| compound | space group | functional | formation energy [eV/atom] |
|---|---|---|---|
| CuAuGe | Pnma | r2SCAN | 0.08 |
| BaLaCoRuO6 | P21, No. 4 | r2SCAN+U | -2.40 |